Relaxed structures from a DFT study of an ordered monolayer of the amine C10H6F17N (R-NH2 → RNH2*, R = 1H,1H,2H,2H-perfluorodecyl) on bare α-Al2O3(1-102)

They can include metastable forms, forms that only their symmetry keeps from distorting, and reference structures, such as a clean host or a free molecule. Many lattices were held, and may come from another functional. Learned potentials proposed many of the starting structures, and made any amorphous part.

A slab (48 Al, 30 C, 51 F, 18 H, 3 N and 72 O atoms), relaxed in rev-vdW-DF2 with the first 40 atoms held:
222
Lattice="9.0429 6.7633 0 -8.3691 4.5089 0 0 0 42" pbc="T T F"
O -2.243 2.468 1
O 2.412 2.869 1
O -6.427 4.723 1
O 4.371 4.723 1
O -1.772 5.123 1
O 0.186 6.977 1
O 4.842 7.378 1
O 0.657 9.632 1
Al 1.066 1.7 1.405
Al -3.119 3.955 1.405
Al -0.049 5.21 1.405
Al 3.495 6.209 1.405
Al -4.233 7.464 1.405
Al 6.565 7.464 1.405
Al -0.689 8.464 1.405
Al 2.38 9.718 1.405
O -0.571 0.906 1.92
O -4.756 3.16 1.92
O 0.188 3.405 1.92
O 1.858 5.415 1.92
O -3.996 5.66 1.92
O 6.802 5.66 1.92
O -2.327 7.669 1.92
O 2.618 7.914 1.92
Al -1.3 2.569 2.686
Al 1.979 3.712 2.686
Al -5.485 4.824 2.686
Al 5.314 4.824 2.686
Al -2.206 5.966 2.686
Al 1.129 7.078 2.686
Al 4.408 8.221 2.686
Al 0.223 10.475 2.686
O 1.775 1.754 3.135
O 3.791 3.577 3.135
O -2.41 4.008 3.135
O -0.394 5.831 3.135
O 4.204 6.263 3.135
O 6.22 8.086 3.135
O 0.02 8.517 3.135
O 2.035 10.34 3.135
O -0.713 2.147 4.428
O 1.302 3.977 4.426
O -4.892 4.404 4.428
O -2.882 6.228 4.43
O 7.916 6.229 4.431
O 1.722 6.66 4.43
O 3.733 8.481 4.43
O -2.464 8.914 4.428
Al 1.096 2.051 4.815
Al -3.079 4.301 4.821
Al 0.22 5.436 4.82
Al 3.537 6.567 4.823
Al -3.955 7.694 4.819
Al 6.838 7.692 4.824
Al -0.654 8.815 4.819
Al 2.655 9.938 4.818
O 2.912 2.349 5.525
O -2.954 2.597 5.543
O -1.275 4.597 5.536
O -7.138 4.852 5.531
O 3.665 4.856 5.533
O 5.341 6.858 5.541
O -0.524 7.106 5.532
O 1.155 9.112 5.533
Al 2.17 4.02 6.225
Al -5.33 5.152 6.232
Al -2.024 6.27 6.239
Al 1.288 7.407 6.244
Al 0.408 10.786 6.244
Al -1.16 2.89 6.267
Al 5.461 5.157 6.26
Al 4.601 8.519 6.269
O -1.346 0.97 6.64
O 0.661 2.801 6.61
O -5.524 3.224 6.615
O -3.519 5.047 6.63
O 1.09 5.481 6.619
O 3.099 7.306 6.64
O -3.092 7.735 6.626
O -1.09 9.563 6.623
O 2.781 3.601 7.909
O -6.034 5.437 7.92
O -1.403 5.857 7.923
O 0.583 7.7 7.931
O 1.04 10.351 7.934
O -1.802 3.171 7.971
O 4.814 5.424 7.962
O 5.186 8.14 7.97
Al 1.218 2.383 8.331
Al -6.177 3.456 8.34
Al 0.406 5.733 8.343
Al -2.05 1.265 8.408
Al 4.611 3.522 8.369
Al -2.908 4.591 8.369
Al 3.744 6.892 8.4
Al -0.537 9.146 8.353
O -0.217 1.516 9.132
O -4.429 3.813 9.12
O 0.545 4.049 9.112
O 2.195 6.06 9.125
O -3.661 6.306 9.122
O 7.16 6.292 9.141
O 2.926 8.55 9.149
O -1.98 8.278 9.15
Al 2.429 4.268 9.609
Al -5.276 5.512 9.614
Al 0.68 11.013 9.633
Al -1.761 6.491 9.65
Al 1.32 7.746 9.655
Al -1.07 3.229 9.87
Al 5.539 5.469 9.868
Al 4.813 8.771 9.874
O -2.454 2.043 10.131
O 2.183 2.474 10.099
O -6.633 4.341 10.145
O 4.127 4.29 10.105
O -2.019 4.747 10.108
O -0.028 6.578 10.106
O 4.592 6.963 10.118
O 0.443 9.244 10.158
H 0.804 2.51 11.173
H -5.805 3.216 11.316
H -1.01 9.331 11.439
N -4.952 2.69 11.637
N -0.062 2.957 11.58
H -3.725 4.394 11.63
H 0.384 5.02 11.623
N 6.394 5.147 11.683
H 6.942 7.138 11.985
H -2.5 8.891 12.126
H -0.515 2.286 12.204
H 3.808 8.669 12.237
H 2.431 3.515 12.265
C -4.029 3.604 12.339
C 0.352 4.169 12.329
F 2.489 6.154 12.467
C 6.394 6.352 12.534
H -3.101 3.059 12.558
H 5.355 6.705 12.597
C 1.72 3.951 12.993
H -0.422 4.409 13.069
F -3.891 6.43 13.343
H -5.626 4.606 13.442
C 2.392 5.211 13.478
C -4.62 4.188 13.626
H 1.654 3.247 13.839
F 3.696 4.913 13.849
C 6.962 6.138 13.95
H -0.437 10.124 13.925
F -0.795 1.373 14.013
F -2.417 4.985 14.159
C -3.761 5.318 14.16
F 0.554 6.521 14.196
H -4.713 3.41 14.4
F 6.062 8.284 14.444
H 6.269 5.538 14.564
C 7.173 7.477 14.619
F 2.932 7.929 14.6
C 1.676 5.903 14.684
F -2.958 7.813 15.408
C 2.53 6.944 15.477
F 1.282 4.933 15.57
C -4.12 5.723 15.62
F -5.422 6.163 15.616
F -1.559 3.097 16.045
F 3.633 6.317 15.967
C 7.478 7.463 16.145
C -3.22 6.813 16.303
F 0.611 8.153 16.253
F -4.048 4.595 16.394
F 8.382 6.469 16.395
F 0.363 2.072 16.459
F 2.541 9.882 16.518
C -0.982 2.051 16.704
F -2.036 6.238 16.669
C 1.796 7.629 16.682
F 6.316 7.165 16.801
F 3.481 3.769 17.172
C 2.636 8.79 17.336
F 3.945 8.422 17.412
F 1.54 6.678 17.624
C -3.883 7.446 17.578
F -2.049 8.981 17.673
F -0.307 4.446 18.036
C -1.22 2.254 18.24
F -4.414 6.444 18.335
F -2.525 2.606 18.426
C -2.889 8.265 18.477
F -6.697 4.778 18.581
F 4.335 5.834 18.724
F 0.796 9.336 18.745
C 2.151 9.179 18.776
F -0.982 1.072 18.879
C -0.315 3.368 18.874
F 0.958 2.892 18.995
F -4.889 3.649 19.201
F -2.149 7.393 19.22
C -6.246 3.73 19.324
C 4.743 4.749 19.446
F 2.46 8.162 19.632
F 3.644 4.125 19.963
F -1.886 4.66 20.125
F 0.959 5.469 20.241
F 6.896 5.486 20.185
C -0.803 3.844 20.287
F 5.281 7.625 20.499
C 5.629 5.248 20.637
C -6.55 4.047 20.826
F -1.18 2.754 21.018
C 0.3 4.619 21.086
F -6.071 5.28 21.104
F 1.163 10.795 21.066
C 5.118 6.562 21.315
F 1.187 3.718 21.593
F 5.671 4.278 21.591
F 3.81 6.445 21.639
F 3.098 9.918 21.639
F -0.904 6.561 21.825
C -0.244 5.474 22.276
F 5.832 6.775 22.442
F -1.077 4.738 23.046
F 0.799 5.887 23.029

A slab (48 Al, 30 C, 51 F, 18 H, 3 N and 72 O atoms), relaxed in rev-vdW-DF2 with the first 40 atoms held:
222
Lattice="-3.5108 13.5266 0 -6.6137 -2.2544 0 0 0 42" pbc="T T F"
O -4.201 0.615 1
O -2.243 2.468 1
O -6.427 4.723 1
O -1.772 5.124 1
O -5.957 7.378 1
O -3.998 9.232 1
O -8.183 11.486 1
O -3.528 11.887 1
Al -5.548 -0.554 1.405
Al -2.478 0.701 1.405
Al -6.663 2.955 1.405
Al -3.119 3.955 1.405
Al -7.303 6.209 1.405
Al -4.233 7.464 1.405
Al -8.418 9.718 1.405
Al -4.874 10.718 1.405
O -0.571 0.906 1.92
O -6.425 1.151 1.92
O -4.756 3.16 1.92
O -3.996 5.66 1.92
O -2.327 7.669 1.92
O -8.181 7.914 1.92
O -6.511 9.924 1.92
O -5.752 12.423 1.92
Al -4.635 1.457 2.686
Al -1.3 2.569 2.686
Al -5.485 4.824 2.686
Al -2.206 5.966 2.686
Al -6.391 8.221 2.686
Al -3.056 9.333 2.686
Al -7.24 11.587 2.686
Al -3.962 12.73 2.686
O -4.839 -0.501 3.135
O -2.823 1.323 3.135
O -7.008 3.577 3.135
O -2.41 4.008 3.135
O -6.594 6.263 3.135
O -4.579 8.086 3.135
O -8.763 10.34 3.135
O -4.165 10.772 3.135
O -5.311 1.722 4.427
O -0.712 2.149 4.426
O -4.894 4.405 4.429
O -2.883 6.23 4.43
O -7.065 8.48 4.43
O -2.463 8.912 4.432
O -6.648 11.167 4.428
O -4.637 12.991 4.43
Al -5.516 -0.2 4.814
Al -2.202 0.93 4.82
Al -6.388 3.188 4.823
Al -3.083 4.311 4.82
Al -7.26 6.562 4.826
Al -3.962 7.69 4.823
Al -8.143 9.936 4.817
Al -4.835 11.063 4.82
O -3.704 0.096 5.527
O -2.949 2.6 5.536
O -1.273 4.604 5.531
O -7.136 4.854 5.54
O -5.455 6.856 5.543
O -4.71 9.359 5.536
O -3.029 11.363 5.534
O -8.891 11.617 5.528
Al -4.447 1.767 6.232
Al -2.02 6.274 6.248
Al -2.894 9.649 6.249
Al -7.094 11.918 6.232
Al -3.773 13.037 6.234
Al -1.157 2.907 6.255
Al -5.331 5.153 6.269
Al -6.198 8.52 6.265
O -5.954 0.545 6.613
O -1.337 0.972 6.626
O -5.521 3.223 6.626
O -3.512 5.044 6.627
O -7.696 7.307 6.639
O -3.103 7.734 6.632
O -7.278 9.993 6.619
O -5.28 11.822 6.626
O -4.276 -1.319 7.93
O -3.83 1.335 7.918
O -8.012 3.598 7.927
O -3.593 9.945 7.926
O -9.761 10.369 7.921
O -1.805 3.174 7.966
O -5.985 5.428 7.963
O -5.611 8.145 7.968
Al -5.4 0.131 8.336
Al -7.936 10.222 8.346
Al -4.697 11.378 8.349
Al -2 1.269 8.368
Al -6.192 3.512 8.373
Al -2.919 4.616 8.37
Al -7.057 6.893 8.402
Al -3.814 7.991 8.375
O -6.84 -0.745 9.132
O -1.904 -0.456 9.139
O -6.076 1.785 9.124
O -4.406 3.773 9.133
O -8.587 6.059 9.132
O -3.64 6.301 9.12
O -7.863 8.555 9.148
O -6.183 10.583 9.128
Al -4.186 1.996 9.619
Al -1.758 6.52 9.633
Al -2.849 9.995 9.65
Al -7.045 12.278 9.636
Al -3.509 13.251 9.639
Al -5.255 5.476 9.847
Al -1.071 3.224 9.862
Al -5.971 8.775 9.875
O -4.436 0.225 10.13
O -2.485 2.057 10.114
O -6.658 4.287 10.106
O -2.022 4.742 10.134
O -6.195 6.973 10.119
O -4.176 8.821 10.118
O -8.393 11.096 10.14
O -3.757 11.492 10.088
H -5.754 0.554 11.308
H -3.398 4.86 11.311
H -7.486 10 11.338
N -6.753 0.631 11.627
N -4.317 5.28 11.614
N -6.65 9.442 11.644
H -5.212 10.976 11.685
H -6.481 -1.418 11.929
H -4.11 6.237 11.928
H -1.531 1.411 12.234
H -6.865 1.465 12.216
H -5.517 3.672 12.206
H -6.993 8.673 12.23
C -0.464 1.649 12.38
H -4.223 8.769 12.435
C -5.729 10.319 12.409
C -5.009 4.53 12.677
F -9.264 8.398 12.699
H -5.811 5.166 13.083
C -4.681 9.478 13.147
H -6.287 10.931 13.132
H -3.401 3.257 13.418
F -4.458 -1.031 13.483
F -2.161 5.42 13.71
C -3.571 10.352 13.694
C -4.103 4.017 13.799
C -6.774 -0.559 13.88
F -5.038 1.076 13.881
H -5.147 8.918 13.974
F -4.06 11.573 14.134
C -5.329 -0.245 14.211
H -0.412 0.717 14.32
F -8.544 6.509 14.337
H -0.778 2.452 14.387
C -3.283 5.101 14.471
H -4.727 3.528 14.565
F -4.011 6.268 14.609
F -7.815 9.281 14.863
C -2.759 9.716 14.873
C -5.005 -0.437 15.726
F -3.143 1.044 15.68
C -8.531 8.48 15.72
F -3.634 9.104 15.73
F -6.227 12.395 15.66
F -2.267 3.412 15.778
F -7.095 3.043 15.914
C -2.782 4.679 15.884
F -6.54 7.213 16.013
F -5.317 -1.727 16.053
C -3.53 -0.164 16.182
F -1.988 6.874 16.317
F -5.837 0.404 16.421
F -9.409 9.246 16.421
C -1.678 5.57 16.53
F -3.867 4.634 16.718
C -7.522 7.835 16.735
F -6.168 9.783 17.026
F -1.247 0.998 17.519
F -8.192 6.914 17.483
C -3.335 -0.154 17.739
C -6.86 8.843 17.74
F -4.704 12.369 18.04
F -6.494 4.81 18.134
C -1.522 5.335 18.075
F -5.018 7.345 18.132
C -1.859 0.014 18.24
F -7.323 12.193 18.223
F -4.057 0.877 18.267
F -5.8 2.711 18.284
F -1.629 3.997 18.326
F -7.849 9.452 18.453
C -6.776 3.583 18.661
F -2.534 5.994 18.709
C -5.88 8.181 18.777
F -4.003 9.649 18.797
F -6.026 -1.673 19.52
C -5.028 9.221 19.586
F -6.624 7.451 19.661
C -1.776 0.397 19.767
F -2.066 1.724 19.897
F -5.802 10.292 19.93
F -4.517 4.469 20.085
C -6.777 3.697 20.23
C -0.365 0.139 20.392
F -2.698 -0.325 20.468
F -7.398 4.859 20.582
F -3.709 12.327 20.588
F -3.826 7.453 20.681
F -4.867 2.4 20.824
F -7.478 2.65 20.755
C -5.336 3.679 20.844
C -4.411 8.652 20.907
F -3.473 9.513 21.359
F -6.632 -0.065 21.602
C -6.726 -1.402 21.76
F -5.358 8.509 21.857
F -5.561 -1.855 22.274
C -5.247 4.187 22.318
F -5.491 5.512 22.394
F -1.111 0.578 22.63
F -3.999 3.952 22.781
F -6.135 3.528 23.097

A slab (48 Al, 30 C, 51 F, 18 H, 3 N and 72 O atoms), relaxed in rev-vdW-DF2 with the first 40 atoms held:
222
Lattice="-3.5108 13.5266 0 -6.6137 -2.2544 0 0 0 42" pbc="T T F"
O -4.201 0.615 1
O -2.243 2.468 1
O -6.427 4.723 1
O -1.772 5.124 1
O -5.957 7.378 1
O -3.998 9.232 1
O -8.183 11.486 1
O -3.528 11.887 1
Al -5.548 -0.554 1.405
Al -2.478 0.701 1.405
Al -6.663 2.955 1.405
Al -3.119 3.955 1.405
Al -7.303 6.209 1.405
Al -4.233 7.464 1.405
Al -8.418 9.718 1.405
Al -4.874 10.718 1.405
O -0.571 0.906 1.92
O -6.425 1.151 1.92
O -4.756 3.16 1.92
O -3.996 5.66 1.92
O -2.327 7.669 1.92
O -8.181 7.914 1.92
O -6.511 9.924 1.92
O -5.752 12.423 1.92
Al -4.635 1.457 2.686
Al -1.3 2.569 2.686
Al -5.485 4.824 2.686
Al -2.206 5.966 2.686
Al -6.391 8.221 2.686
Al -3.056 9.333 2.686
Al -7.24 11.587 2.686
Al -3.962 12.73 2.686
O -4.839 -0.501 3.135
O -2.823 1.323 3.135
O -7.008 3.577 3.135
O -2.41 4.008 3.135
O -6.594 6.263 3.135
O -4.579 8.086 3.135
O -8.763 10.34 3.135
O -4.165 10.772 3.135
O -5.312 1.722 4.429
O -0.709 2.15 4.43
O -4.895 4.406 4.432
O -2.882 6.229 4.428
O -7.064 8.48 4.428
O -2.464 8.913 4.431
O -6.647 11.167 4.427
O -4.637 12.993 4.429
Al -5.509 -0.195 4.821
Al -2.208 0.93 4.82
Al -6.393 3.182 4.821
Al -3.079 4.314 4.824
Al -7.263 6.563 4.822
Al -3.959 7.684 4.819
Al -8.141 9.936 4.815
Al -4.834 11.067 4.818
O -3.702 0.097 5.533
O -2.953 2.6 5.533
O -1.274 4.606 5.539
O -7.14 4.855 5.536
O -5.457 6.858 5.543
O -4.707 9.36 5.535
O -3.028 11.364 5.532
O -8.889 11.616 5.527
Al -1.145 2.896 6.241
Al -5.334 5.145 6.249
Al -2.902 9.652 6.239
Al -7.09 11.916 6.228
Al -3.77 13.04 6.233
Al -4.447 1.772 6.255
Al -2.012 6.276 6.27
Al -6.19 8.52 6.264
O -5.946 0.545 6.625
O -1.344 0.968 6.628
O -5.538 3.225 6.628
O -3.518 5.059 6.628
O -7.703 7.316 6.63
O -3.101 7.736 6.631
O -7.273 9.986 6.616
O -5.275 11.818 6.619
O -4.254 -1.331 7.921
O -1.82 3.182 7.922
O -6.03 5.439 7.928
O -3.597 9.944 7.929
O -9.759 10.365 7.921
O -3.851 1.366 7.951
O -8.033 3.621 7.974
O -5.602 8.133 7.977
Al -7.933 10.231 8.337
Al -4.693 11.39 8.344
Al -5.335 0.154 8.372
Al -2.044 1.241 8.361
Al -6.224 3.47 8.372
Al -2.908 4.649 8.373
Al -7.102 6.908 8.375
Al -3.789 7.985 8.369
O -6.813 -0.726 9.128
O -1.885 -0.474 9.126
O -6.098 1.771 9.15
O -4.409 3.808 9.098
O -8.594 6.068 9.132
O -3.671 6.292 9.143
O -7.851 8.547 9.14
O -6.166 10.571 9.128
Al -5.282 5.485 9.627
Al -2.851 10.01 9.634
Al -7.031 12.263 9.633
Al -3.503 13.271 9.643
Al -1.099 3.222 9.659
Al -4.191 2.023 9.82
Al -1.784 6.513 9.86
Al -5.971 8.773 9.878
O -4.4 0.194 10.106
O -2.404 2.022 10.077
O -6.603 4.296 10.137
O -2.001 4.687 10.122
O -6.167 6.951 10.131
O -4.177 8.832 10.15
O -8.382 11.073 10.116
O -3.737 11.497 10.103
H -3.371 7.693 11.246
H -7.613 9.93 11.217
H -5.658 3.176 11.407
N -4.734 2.73 11.606
N -2.541 7.154 11.617
N -6.751 9.463 11.612
H -5.226 10.935 11.639
H -7.594 6.31 11.703
H -4.071 3.497 11.786
H -2.749 1.055 12.239
H -2.884 6.381 12.2
H -7.05 8.727 12.261
C -5.986 10.522 12.329
H -5.257 0.856 12.374
C -8.308 5.832 12.403
H -6.678 11.328 12.633
C -4.745 1.765 12.726
F -1.947 3.317 12.86
H -2.318 8.866 12.871
C -3.323 1.364 13.131
H -6.997 4.226 13.06
H -4.678 9.086 13.313
F -5.382 6.127 13.374
C -7.537 5.084 13.492
F -3.287 11.224 13.462
H -5.288 2.168 13.592
C -5.304 9.957 13.575
H -3.384 0.519 13.831
C -2.557 2.496 13.799
F -0.401 1.525 14.095
C -6.521 5.989 14.161
C -4.415 10.994 14.232
H -8.227 4.698 14.263
F -7.04 7.265 14.317
H -6.055 9.622 14.308
F -5.076 12.205 14.343
F -3.412 3.321 14.514
C -1.459 2.04 14.806
F -7.34 2.055 15.06
F -5.696 4.18 15.444
F -3.095 9.526 15.529
F -1.985 1.059 15.598
C -6.065 5.489 15.567
F -3.706 5.887 15.629
F -5.148 0.877 15.744
F -9.013 10.185 15.7
C -3.943 10.595 15.665
C -0.936 3.158 15.768
F -5.061 7.607 15.976
C -4.879 6.279 16.219
F -7.15 5.553 16.402
F -5.041 10.196 16.382
C -6.217 0.532 16.526
C -3.25 11.728 16.505
F -6.18 -0.811 16.735
F -1.902 3.394 16.697
F -4.239 12.548 16.956
F -7.986 8.227 17.254
F -3.009 7.712 17.742
C -9.039 8.954 17.731
F -6.453 2.553 17.753
C -4.754 6.085 17.77
C -6.09 1.248 17.912
F -3.868 2.104 17.865
F -7.435 10.685 18
F -4.922 4.764 18.063
F -2.446 5.598 18.11
F -4.129 -0.042 18.352
C -3.382 6.556 18.364
F -5.746 6.805 18.365
C -4.651 1.206 18.528
F -3.236 10.403 18.481
C -8.448 10.064 18.674
F -6.946 0.641 18.784
F -9.401 10.987 18.982
F -7.756 5.271 19.764
F -7.365 8.244 19.822
C -3.425 6.816 19.912
C -7.901 9.479 20.034
F -5.658 10.286 19.969
C -4.621 1.55 20.056
F -4.029 8.02 20.133
F -2.307 0.918 20.229
F -2.772 3.069 20.173
F -5.401 2.649 20.283
F -4.165 5.836 20.509
C -3.194 1.866 20.612
C -2.004 6.837 20.572
F -1.561 5.556 20.703
C -6.804 10.371 20.702
F -7.231 11.668 20.711
F -5.124 0.499 20.761
F -8.953 9.355 20.896
F -8.771 6.575 21.917
F -3.246 1.895 21.962
C -1.951 7.498 21.988
C -6.453 9.981 22.176
F -6.164 8.663 22.27
F -7.341 5.025 22.518
F -5.37 10.691 22.563
F -2.886 6.949 22.798
F -7.476 10.266 23.007

A slab (36 Al, 20 C, 34 F, 12 H, 2 N and 54 O atoms), relaxed in rev-vdW-DF2 with the first 30 atoms held:
158
Lattice="12.5537 -6.7633 0 2.4292 4.5089 0 0 0 42" pbc="T T F"
O 10.311 -4.295 1
O 6.126 -2.041 1
O 10.781 -1.64 1
O 1.942 0.214 1
O 6.597 0.615 1
O 2.412 2.869 1
Al 9.435 -2.809 1.405
Al 12.505 -1.554 1.405
Al 5.251 -0.554 1.405
Al 8.32 0.701 1.405
Al 1.066 1.7 1.405
Al 4.136 2.955 1.405
O 11.982 -5.858 1.92
O 7.798 -3.603 1.92
O 12.742 -3.358 1.92
O 3.613 -1.349 1.92
O 8.558 -1.104 1.92
O 4.373 1.151 1.92
Al 11.253 -4.194 2.686
Al 14.532 -3.052 2.686
Al 7.069 -1.94 2.686
Al 10.348 -0.797 2.686
Al 2.884 0.315 2.686
Al 6.163 1.457 2.686
O 10.144 -2.755 3.135
O 12.16 -0.932 3.135
O 5.96 -0.501 3.135
O 7.975 1.322 3.135
O 1.775 1.754 3.135
O 3.791 3.577 3.135
O 11.848 -4.612 4.427
O 13.859 -2.79 4.429
O 7.658 -2.359 4.428
O 9.672 -0.532 4.426
O 3.474 -0.108 4.432
O 5.483 1.719 4.432
Al 9.469 -2.454 4.815
Al 12.786 -1.331 4.815
Al 5.287 -0.206 4.822
Al 8.59 0.927 4.823
Al 1.109 2.053 4.824
Al 4.405 3.18 4.823
O 9.606 -4.162 5.528
O 11.283 -2.156 5.528
O 5.414 -1.915 5.537
O 7.094 0.09 5.531
O 1.229 0.343 5.537
O 2.909 2.345 5.542
Al 11.409 -3.861 6.232
Al 10.543 -0.488 6.232
Al 6.341 1.762 6.248
Al 7.215 -1.612 6.252
Al 3.036 0.632 6.255
Al 2.174 4.014 6.262
O 11.219 -5.787 6.614
O 13.216 -3.955 6.631
O 7.037 -3.541 6.626
O 9.037 -1.706 6.612
O 2.827 -1.289 6.636
O 4.851 0.528 6.632
O 10.702 -3.566 7.924
O 11.174 -0.914 7.926
O 2.356 0.929 7.934
O 6.959 1.352 7.923
O 6.576 -1.347 7.952
O 2.75 3.625 7.97
Al 10.576 -5.551 8.34
Al 9.588 -2.114 8.339
Al 13.828 -4.37 8.382
Al 6.348 -3.258 8.369
Al 2.126 -1.02 8.385
Al 5.465 0.083 8.371
O 12.315 -5.196 9.115
O 8.159 -2.988 9.144
O 13.062 -2.716 9.145
O 3.958 -0.728 9.137
O 8.923 -0.468 9.118
O 4.702 1.781 9.144
Al 11.45 -3.496 9.623
Al 10.815 -0.257 9.63
Al 3.086 0.97 9.673
Al 6.59 1.986 9.665
Al 7.296 -1.296 9.837
Al 2.407 4.258 9.862
O 10.113 -4.677 10.137
O 5.896 -2.481 10.085
O 10.569 -2.017 10.146
O 1.757 -0.21 10.108
O 6.345 0.213 10.08
O 2.177 2.44 10.126
H 11.111 -5.608 11.276
H 9.13 -1.778 11.419
N 11.866 -6.267 11.607
N 8.149 -1.502 11.66
H 8.374 0.573 11.791
H 12.666 -5.718 11.952
H 7.734 -2.284 12.183
H 5.962 -0.27 12.221
H 12.81 -3.053 12.291
F 4.216 -2.262 12.303
C 8.109 -0.256 12.474
C 13.774 -2.657 12.648
H 1.904 3.249 12.756
C 6.687 -0.031 13.018
F 4.111 1.306 13.039
H 8.833 -0.309 13.3
F 10.674 -4.247 13.428
F 11.42 -1.191 13.395
C 6.463 1.407 13.402
F 2.527 -1.327 13.871
H 6.486 -0.666 13.896
C 5.036 1.817 13.916
C 13.581 -2.011 14.025
C 10.159 -5.372 14.057
F 7.395 1.828 14.341
H 12.11 -6.14 14.421
H 13.224 -2.782 14.725
F 8.65 -2.965 14.763
F 2.262 1.394 15.028
F 9.856 -0.194 15.394
F 4.646 -0.006 15.394
C 4.644 1.36 15.362
C 9.782 -4.948 15.514
C 8.555 -3.988 15.67
F 3.248 3.246 15.758
C 3.244 1.885 15.851
F 10.885 -4.35 16.07
F 11.929 -1.573 16.228
F 5.578 1.824 16.245
F 6.834 -1.694 16.546
F 13.098 -5.736 17.138
C 8.441 -3.356 17.109
F 9.401 -2.395 17.212
F 13.677 -3.598 17.253
F 8.502 0.86 17.286
C 2.87 1.514 17.332
C 7.049 -2.711 17.438
F 2.995 0.167 17.497
C 1.398 1.914 17.728
F 8.683 -4.327 18.041
F 3.738 2.15 18.17
F 5.891 -0.045 18.506
F 4.583 -1.842 18.579
C 6.936 -2.148 18.903
F 11.73 -3.44 19.149
C 5.679 -1.241 19.126
F 11.376 -5.608 19.207
F 8.044 -1.415 19.208
C 1.116 1.907 19.266
C 12.171 -4.613 19.656
F 6.863 -3.209 19.761
F 1.49 0.696 19.775
F 1.847 2.889 19.865
C 5.348 -0.941 20.625
F 4.388 0.01 20.669
F 12.086 -4.566 21.003
F 4.889 -2.045 21.25
F 6.442 -0.486 21.275

A slab (36 Al, 20 C, 34 F, 12 H, 2 N and 54 O atoms), relaxed in rev-vdW-DF2 with the first 30 atoms held:
158
Lattice="12.5537 -6.7633 0 2.4292 4.5089 0 0 0 42" pbc="T T F"
O 10.311 -4.295 1
O 6.126 -2.041 1
O 10.781 -1.64 1
O 1.942 0.214 1
O 6.597 0.615 1
O 2.412 2.869 1
Al 9.435 -2.809 1.405
Al 12.505 -1.554 1.405
Al 5.251 -0.554 1.405
Al 8.32 0.701 1.405
Al 1.066 1.7 1.405
Al 4.136 2.955 1.405
O 11.982 -5.858 1.92
O 7.798 -3.603 1.92
O 12.742 -3.358 1.92
O 3.613 -1.349 1.92
O 8.558 -1.104 1.92
O 4.373 1.151 1.92
Al 11.253 -4.194 2.686
Al 14.532 -3.052 2.686
Al 7.069 -1.94 2.686
Al 10.348 -0.797 2.686
Al 2.884 0.315 2.686
Al 6.163 1.457 2.686
O 10.144 -2.755 3.135
O 12.16 -0.932 3.135
O 5.96 -0.501 3.135
O 7.975 1.322 3.135
O 1.775 1.754 3.135
O 3.791 3.577 3.135
O 11.843 -4.613 4.429
O 13.855 -2.788 4.428
O 7.662 -2.358 4.429
O 9.673 -0.535 4.427
O 3.475 -0.109 4.431
O 5.485 1.719 4.43
Al 13.656 -4.708 4.823
Al 9.478 -2.452 4.822
Al 12.777 -1.328 4.821
Al 5.288 -0.204 4.818
Al 8.597 0.921 4.817
Al 4.401 3.179 4.821
O 9.599 -4.162 5.534
O 11.28 -2.159 5.541
O 5.418 -1.913 5.53
O 7.096 0.093 5.531
O 1.229 0.341 5.532
O 2.909 2.346 5.533
Al 11.403 -3.871 6.248
Al 7.225 -1.615 6.234
Al 3.033 0.637 6.24
Al 6.352 1.764 6.239
Al 14.716 -2.74 6.256
Al 10.548 -0.492 6.263
O 11.199 -5.79 6.627
O 13.218 -3.965 6.624
O 7.032 -3.538 6.619
O 9.035 -1.7 6.63
O 2.84 -1.292 6.632
O 4.851 0.54 6.625
O 10.713 -3.574 7.93
O 6.529 -1.333 7.924
O 2.375 0.92 7.924
O 6.974 1.347 7.93
O 2.76 3.622 7.945
O 11.132 -0.881 7.974
Al 6.374 -3.302 8.348
Al 10.516 -5.534 8.376
Al 13.831 -4.379 8.367
Al 9.643 -2.102 8.377
Al 2.13 -1.021 8.365
Al 5.433 0.12 8.355
O 12.33 -5.213 9.112
O 8.142 -2.95 9.126
O 13.069 -2.724 9.141
O 3.974 -0.73 9.146
O 8.884 -0.474 9.146
O 4.722 1.773 9.147
Al 11.462 -3.53 9.64
Al 7.263 -1.266 9.636
Al 3.089 0.966 9.677
Al 6.618 1.987 9.665
Al 2.393 4.273 9.805
Al 10.791 -0.232 9.86
O 10.144 -4.712 10.137
O 5.923 -2.454 10.127
O 10.572 -2.058 10.129
O 1.758 -0.227 10.073
O 6.389 0.215 10.113
O 2.182 2.441 10.073
H 9.096 0.745 11.334
N 7.62 -4.071 11.638
H 9.173 -2.618 11.634
N 14.458 -1.976 11.703
H 13.509 -1.565 11.658
H 4.029 3.459 11.907
H 12.659 -5.714 11.965
C 8.279 -2.873 12.237
H 7.556 -2.038 12.167
F 3.355 0.996 12.18
H 14.009 -3.93 12.269
H 9.987 -0.339 12.302
C 2.016 3.68 12.692
F 6.034 2.143 12.897
C 3.495 3.287 12.866
F 10.971 -3.253 13.226
C 3.682 1.846 13.242
F 5.317 0.094 13.355
F 9.774 -5.095 13.584
H 1.547 -0.596 13.635
C 5.143 1.413 13.648
C 8.649 -2.994 13.717
H 14.127 -2.795 13.654
C 9.925 -3.772 13.968
H 8.797 -1.983 14.13
H 7.838 -3.457 14.307
F 2.824 1.463 14.269
F 12.21 -5.197 14.919
F 5.296 -2.115 14.982
F 7.422 0.196 14.998
C 5.481 1.598 15.167
F 12.611 -3.059 15.392
C 10.361 -3.765 15.472
C 6.996 1.385 15.537
F 5.126 2.866 15.545
C 11.861 -4.148 15.731
F 4.741 0.699 15.876
F 10.181 -2.501 15.974
F 9.523 -4.608 16.151
F 7.135 -2.446 16.812
F 1.42 0.659 16.875
F 1.964 2.808 16.872
F 9.161 -0.11 17.032
C 7.285 1.353 17.086
C 12.203 -4.546 17.207
F 11.47 -5.645 17.544
C 6.367 -3.374 17.461
C 1.166 1.87 17.456
F 4.434 -1.972 17.616
F 6.577 0.333 17.649
F 11.847 -3.504 18.018
F 3.849 1.564 18.411
F 9.007 -2.713 18.772
C 6.677 -3.27 18.994
F 2.73 -0.264 19.01
C 1.543 1.803 18.982
F 10.943 -0.327 19.067
C 2.896 1.067 19.256
C 8.164 -3.572 19.388
F 6.4 -2.005 19.421
F 14.193 -3.684 19.456
F 13.108 -5.609 19.664
F 8.319 0.356 19.674
F 8.287 -3.415 20.724
C 3.45 1.204 20.711
F 4.541 0.412 20.825
F 3.813 2.476 20.98
F 2.526 0.809 21.614
